Simulation summary

monoclinic GaAl2InAs2Sb2 (Pm) by DFT (PBEsol) => atomic volume 27 Å^3/atom
tetragonal Cs2SeI4 (I4/mmm), -1.5% biaxial strain in the (001) plane by DFT (r2SCAN) => atomic volume 52 Å^3/atom
hexagonal Ni6HfGe (P-6m2) by DFT (PBEsol) => atomic volume 12 Å^3/atom
Cr3Si-type PtTa3 by DFT (LDA) => atomic volume 17 Å^3/atom
CaRh3GaGe (P-6m2) by r²SCAN+D3(BJ)-ATM+SOC => atomic volume 17 Å^3/atom
rhombohedral ZnAg2La (R-3m) by N12 => atomic volume 22 Å^3/atom
monoclinic Pb6Se4S (C2) by PET-OMat-S (machine-learned potential) => atomic volume 31 Å^3/atom
tetragonal MoFr2OI5 (I4mm), -3% uniaxial strain along [110] by DFT (r2SCAN) (remark: not the ground state) => atomic volume 44 Å^3/atom